Calculated properties

formula & space group & theory & formation energy referenced to the Cm phases of LiCdInSe$_{3}$ and LiCdInTe$_{3}$ [meV atom⁻¹] \\
\hline
triclinic Li$_{2}$Cd$_{2}$In$_{2}$Te$_{5}$Se & P1 & r2SCAN+D4 & -3.210 \\